Calculated properties

crystal & space group & system & functional & result & measured \\
\hline
CdO & Fm-3m & - & r2SCAN & ρ_calc 8.18 g/cc; cohesive energy Ec 3.21 eV per atom & density 8 g/cm³, cohesive energy 148 kcal/mol, or 3.21 eV per atom (six-coordinate structure) \\
CaIrO3-type sodium magnesium fluoride & - & - & r2SCAN & modulus of rigidity 39 GPa; modulus of elasticity in tension 98 GPa & NaMgF3 (orthorhombic perovskite): shear modulus 46.7 GPa (298 K, isotropic average) \\
NiAs-type platinum monobismuthide & - & - & r2SCAN & modulus of rigidity 32 GPa; modulus of elasticity in tension 88 GPa & - \\
Cu2AlBO4 & I-4 & - & r2SCAN & average volume per atom 9.4 Å³/atom & - \\
MnAl5 & P-62m & - & r2SCAN & ρ_calc 3.53 g/cc; formation energy ΔEcp relative to the most competing phases 62 meV atom⁻¹; cohesive energy Ec 3.62 eV per atom; DOS(EF) 0.41 per eV per atom & - \\
BiInS & C2/m & - & G0W0 with spin-orbit coupling & theoretical Eg 0.44 eV & - \\
Sr3SiS4 & Pmmm & (001) surface & r2SCAN & ionisation energy 5.55 eV & - \\
MgAl2SiN4 & I-42m & - & r²SCANh & total magnetic moment per atom 0.00 Bohr magnetons per atom & - \\
MgCdZn2Se4 & I-42m & - & the RPA on the volume (on r²SCAN's orbitals) & volume in the random-phase approximation 24.89 Å³/atom & - \\
Ba6Ca7H26 & P-1 & nonmagnetic calculation & r2SCAN & average volume per atom 15.4 Å³/atom & - \\
NbFeB3 & Cmcm & - & r2SCAN & total magnetic moment per atom 0.00 Bohr magnetons per atom & - \\
ZrTiC & Pmmn & double counting: fixed, bands: r2scan, kelvin: 600 & r²SCAN+DMFT at 600 K with a fixed double counting, paramagnetic & paramagnetic DMFT band gap 0.0 eV; DMFT quasiparticle mass enhancement m*/mb 1.11; DMFT electronic specific heat coefficient per formula unit 1.9 mJ/(mol K²); max. long-lived local moment mz (DMFT, PM phase) 0.09 Bohr magnetons; largest DMFT instantaneous local moment m_inst along the spin quantisation axis 1.55 Bohr magnetons & - \\